RPA@PBEsol predicts that tetragonal FeRhSi2 (space group P4/mmm) (remark: doubtful: it includes the strain energy of another functional's geometry) has a formation energy of -0.34 eV/atom.